DFT results

Task: estimate the GGA-PBEsol result for TaNbC2 (P-6m2) (+1.6% biaxial strain in the (0001) plane).
Answer: lowest ω_opt(Γ) (< 0 if imaginary) 203.6 1/cm

Q: What does PET-MAD-S 1.6+D3(BJ) (machine-learned potential) give for wurtzite GaN (P63mc)?
A: The lowest ω_opt(Γ) (< 0 if imaginary) is 141.9 1/cm.

Task: estimate the PET-OMat-S (machine-learned potential) result for AuCuPdSn (P3m1).
Answer: lowest ω_opt(Γ) (< 0 if imaginary) 85.06 1/cm

Q: What does PET-OMat-S (machine-learned potential) give for NiRu (P4/mmm)?
A: The lowest ω_opt(Γ) (< 0 if imaginary) is 180.7 1/cm.

Q: What does PET-OMat-S (machine-learned potential) give for Fe5Co2Pt2Mn (P4/mmm)?
A: The lowest ω_opt(Γ) (< 0 if imaginary) is 51.39 1/cm.

Task: estimate the GGA-PBEsol result for InAlPAs (P3m1) (at the lattice parameters of InGaPAs).
Answer: lowest ω_opt(Γ) (< 0 if imaginary) 57.10 1/cm

Q: What does PET-OMat-S (machine-learned potential) give for Mo6RuNi (Pm-3)?
A: The lowest ω_opt(Γ) (< 0 if imaginary) is 129.3 1/cm.

Task: estimate the GGA-PBE result for WTiO4 (Cmmm).
Answer: lowest ω_opt(Γ) (< 0 if imaginary) 130.4 1/cm